[r2SCAN] monoclinic LiScNbCoCu2Al3 [#6]: volume = 15.1 Å³/atom